Computed values

According to optB88-vdW, Cs2UO4 [I4/mmm] (+0.75% biaxial strain in the (001) plane) has a strain-induced change in total energy of 0.955 meV/atom and a direction-averaged in-plane stress σip (positive for tension) of 1.123 GPa.
According to GFN1-xTB (tight binding), Pt7Al [Fm-3m] (+3% uniaxial strain along [111]) has a strain-induced change in total energy of 2.378 meV/atom and a uniaxial stress σ (positive in tension) of 1.960 GPa.